{"compound": "Rb2SiCl6", "space_group": "Fm-3m", "method": "HSE06", "E_f [eV atom⁻¹]": -1.62}
{"compound": "ZrNbV2Ge2", "space_group": "P4mm", "method": "TM", "remark": "doubtful: the cell isn't fully relaxed", "E_f [eV atom⁻¹]": -0.70}
{"compound": "LaPtAu2", "space_group": "I4/mmm", "method": "vdW-DF-C09", "E_f [eV atom⁻¹]": -0.65}
{"compound": "Ba2SbAsO7", "space_group": "Imma", "method": "PBEsol", "E_f [eV atom⁻¹]": -2.01}
{"compound": "MgTaN2", "space_group": "R-3m", "method": "BEEF-vdW", "E_f [eV atom⁻¹]": -1.04}
{"compound": "B2Al2NP3", "space_group": "C2", "method": "RPA@r²SCAN", "E_f [eV atom⁻¹]": -0.51}
{"compound": "Al3Co2", "space_group": "P-3m1", "method": "HSE06", "E_f [eV atom⁻¹]": -0.22}
{"compound": "GaAl4P5", "space_group": "I-4", "method": "r²SCAN", "E_f [eV atom⁻¹]": -0.70}
{"compound": "KNa2LaI6", "space_group": "R3", "method": "r²SCAN+D3(BJ)", "E_f [eV atom⁻¹]": -1.84}
{"compound": "MgYZn2Hg", "space_group": "I-4m2", "method": "r²SCAN", "E_f [eV atom⁻¹]": -0.33}
{"compound": "Sc3Pd2Zn", "space_group": "P4/mmm", "method": "r²SCAN+rVV10", "remark": "doubtful: it includes the strain energy of another functional's geometry", "E_f [eV atom⁻¹]": -0.76}
{"compound": "PtCuZn", "space_group": "I4mm", "method": "r²SCAN-L", "E_f [eV atom⁻¹]": -0.29}